DFT results

HfTiSbSe6 (P21/m) / r²SCAN+rVV10 / mass density 5.99 g/cm^3 / E_compound − E_competing phases 45 meV/atom / cohesive energy 4.39 eV/atom / DOS(E_F) 0.18 per eV per atom